First-principles data

r²SCAN run on zinc monoxide (space group P3m1) finished: electron density of states mass = 0.19 m_e, effective density of conduction states at 300 K = 2.1e+18 per cm³, distance to the next conduction band = 1.58 eV, hole mass = 2.0 m_e, hole density of states mass = 3.2 m_e, effective density of valence states at 300 K = 1.5e+20 per cm³ [measured: ZnO (wurtzite, P63mc): hole mass = 0.59 m_e]
r²SCAN run on Sr2AcAlO5 (space group I4/mcm) finished: hole mass (in the ab plane) = 1.5 m_e, hole mass (along c) = 7.3 m_e
HSE run on SrCaPbCl6 (space group P4_2nm) finished: calculated least direct gap = 5.56 eV, calculated band gap with spin-orbit coupling = 4.63 eV, calculated least direct gap with spin-orbit coupling = 4.63 eV
r2SCAN+rVV10 run on ordered Cs0.5Li1.5NpS3 (space group C2/m) finished: sizes of spin moments (with spin-orbit coupling, Np) = 2.66 μB